Calculated properties

At the r2SCAN+rVV10 with PBEsol's Born charges and ε∞ level, an anatase cell of 8 TiO2 units in which dysprosium replaces 2 of the titanium atoms and 1 oxygen atom is missing (minimum-energy configuration among those examined, no residual stress, sp. gr. P1, anatase parent-cell axes (a ≤ b), monodomain at constant strain and 0 K) (remark: this method missed its lab check; the anatase cell is probably only metastable; the anatase cell is partly reconstructed) shows a mean static relative permittivity of 20.8, a zero-frequency relative permittivity along a of 16.9, a zero-frequency dielectric constant for E ∥ b of 23.5 and a static permittivity εc of 22.0. At the PBEsol level, erbium-doped tetragonal HfO2 (space group P42/nmc) with Er on 6.25% of its cation sites and compensating vacancies on 1.56% of its O sites (polar-phase (111) in-plane lattice, ε∥ = -2%, this phase in its lowest-energy epitaxial orientation, single quasirandom Hf30Er2O63 supercell) (remark: the same calculation in r2SCAN+rVV10 missed its lab check; the tetragonal cell is distorted, and is tetragonal only on average) shows a tr(ε^S)/3 (static, relative) of 30.3, a static permittivity normal to the film at fixed strain, with its fourfold axis at about 55° to the film's normal of 27.8, a minimum principal value of the static relative permittivity tensor at fixed strain of 19.3, an intermediate principal static dielectric constant at constant strain of 32.2 and a highest principal static relative permittivity at constant strain of 39.6. At the HSE06 level, tetragonal (P42/nmc) Hf0.75Zr0.25O2 with Sc on 6.25% of the cation sites and compensating vacancies on 1.56% of the O sites (stress-free, one quasi-random Hf23Zr7Sc2O63 cell) (remark: the same calculation in r2SCAN+rVV10 missed its lab check; functionals disagree widely) shows a tr(ε^S)/3 (static, relative) of 104.0, a minimum principal value of the static relative permittivity tensor at fixed strain of 19.6, an intermediate principal static dielectric constant at constant strain of 77.9 and a highest principal static relative permittivity at constant strain of 214.4. According to r²SCAN, HfO2 (Pca2₁) doped with Ce at 12.5% of the cation sublattice ((111) film, biaxial strain ε = 0%, one quasi-random cation arrangement in a Hf28Ce4O64 cell) (remark: not checked against measurements) has a tr(ε^S)/3 (static, relative) of 24.4, a static dielectric constant normal to the film at fixed strain of 24.4, a one third of the trace of the optical dielectric tensor of 5.01, a low-frequency dielectric constant along [100], the long axis, at constant strain of 21.3, a static dielectric constant along b at fixed strain of 26.1 and a static relative permittivity εr along the polar c-axis at constant strain of 25.7. According to PBEsol, a (001)-oriented TiO2/ZrO2 superlattice in the rutile structure (3 and 1 cation planes in turn, stress-free, space group Imma, the ideal rutile cell's axes a ≤ b, single domain at 0 K and fixed strain) (remark: the same calculation in r2SCAN+rVV10 missed its lab check; undoped rutile TiO2 comes out much too soft) has a mean static relative permittivity of 148, an out-of-plane static relative permittivity of 307, a zero-frequency relative permittivity along a of 69.0, a zero-frequency dielectric constant for E ∥ b of 69.0 and a static permittivity εc of 307. According to r2SCAN+rVV10, polar orthorhombic (Pca21) HfO2 with Mg on 3.12% of the cation sites and compensating vacancies on 1.56% of the O sites ((111) film, biaxial strain ε = -2%, one quasi-random cation arrangement in a Hf31MgO63 cell) (remark: not checked against measurements) has a tr(ε^S)/3 (static, relative) of 19.9, a static dielectric constant normal to the film at fixed strain of 21.4, a one third of the trace of the optical dielectric tensor of 4.67, a low-frequency dielectric constant along [100], the long axis, at constant strain of 17.6, a static dielectric constant along b at fixed strain of 20.8 and a static relative permittivity εr along the polar c-axis at constant strain of 21.1. According to PBEsol, rutile TiO2 with 1 Al for Ti and 1 interstitial H in 8 formula units (lowest arrangement found, (110) film at 0% biaxial strain, space group P1, the ideal rutile cell's axes a ≤ b, single domain at 0 K and fixed strain) (remark: the same calculation in r2SCAN+rVV10 missed its lab check; the cell is polar, so this may be a frozen ferroelectric's response; undoped rutile TiO2 comes out much too soft) has a mean static relative permittivity of 120, an out-of-plane static dielectric constant of 96.4, a zero-frequency relative permittivity along a of 85.1, a zero-frequency dielectric constant for E ∥ b of 97.0 and a static permittivity εc of 178. At the PBEsol level, P42/nmc-phase ZrO2 with 6.25% Gd and 3.12% Si cation substitution, compensated by vacancies on 1.56% of the O sites (zero pressure, one Zr29Gd2SiO63 SQS) (remark: the same calculation in r2SCAN+rVV10 missed its lab check) shows a tr(ε^S)/3 (static, relative) of 36.2, a minimum principal value of the static relative permittivity tensor at fixed strain of 23.6, an intermediate principal static dielectric constant at constant strain of 41.9 and a highest principal static relative permittivity at constant strain of 43.2.